compound, symmetry, system, functional, remark, result
Ti8O5N3F8, "P4/mmm, tetragonal", -, DFT-PBEsol, -, shear elastic modulus 117 GPa; E-modulus 296 GPa
(130)-oriented Ta8MoGa2Sn surface, "Cccm, orthorhombic", -, DFT (r2SCAN), -, specific surface energy 2.34 J m⁻²
MgHf2RhPt2Sb3, "P3m1, trigonal", -, DFT (r2SCAN), -, ΔHf -0.97 eV atom⁻¹
Cd2AsP, "P21/c, monoclinic", "temperature: 900, bands: hse06, carriers: electrons, doping: 19", "AMSET without the carriers' screening of phonons (r2SCAN's bands fitted to HSE06's, with spin-orbit coupling)", -, "AMSET electron drift mobility at T = 900 K 47 cm² V⁻¹ s⁻¹; second-best-axis μn at 900 K computed with AMSET 51 cm² V⁻¹ s⁻¹; relative contribution of polar optical phonons to electron scattering in the pure crystal at 900 K 93 %; 1/τ_POP (electrons, pure crystal, 900 K) 103.3 per ps; μe (n = 10¹⁹ cm⁻³, 900 K, AMSET) 44 cm² V⁻¹ s⁻¹; AMSET n-type conductivity at 900 K for n = 10¹⁹ cm⁻³ 71 S/cm"
In6SnO7(OH)7, P1, -, DFT (r2SCAN), -, volume 10.2 Å³/atom
Li16Cu5Ge5Te3, R3m, -, DFT (r2SCAN), -, shear elastic modulus 30 GPa; E-modulus 73 GPa
Ca2V2O7, "P-1, triclinic", temperature: 300, Boltzmann equation in the hybrid HSE06, -, "orientation-averaged phonon thermal conductivity at room temperature calculated with the HSE06 hybrid functional 1.15 W m⁻¹ K⁻¹; lattice contribution to the thermal conductivity at room temperature, minimized over direction (Boltzmann equation, HSE06 hybrid functional) 1.03 W m⁻¹ K⁻¹; ratio of κL along the most conductive direction to that along the least conductive at room temperature (Boltzmann transport, HSE06) 1.27; phonon ⟨Γ/ω⟩ at room temperature (HSE06, BTE) 4.90 %; relative coherence contribution to the lattice thermal conductivity at room temperature (BTE, HSE06) 50.33 %"
(100)-oriented PbW2Re2O12 surface, "Fmmm, orthorhombic", -, DFT (r2SCAN), -, WF 5.33 eV
(103)-oriented ZnAs2 surface, "P41212, tetragonal", -, r2SCAN+rVV10, perhaps lowered by a distortion, specific surface energy 0.75 J m⁻²
PtAsP, "P213, cubic", -, "r2SCAN+rVV10, without spin-orbit coupling, over all directions", -, electron effective mass m* 0.20 m₀
RhSi2, Fm-3m, -, DFT-PBEsol, -, ΔHf -0.56 eV atom⁻¹
(10-17)-oriented CoAl(BO3)2 surface, "R-3, rhombohedral", spin polarization neglected, DFT (r2SCAN), may be polar, specific surface energy 1.90 J m⁻²